{"compound": "PdPt", "space_group": "C2/m", "system": "(100) facet, film thickness 4.6 Å", "method": "GGA-PBEsol", "theoretical band gap [eV]": 0.0}
{"compound": "GaIn2P2Sb", "space_group": "P3m1", "method": "GGA-PBEsol", "cell length a [angstrom]": 4.193, "lattice parameter c [angstrom]": 10.39}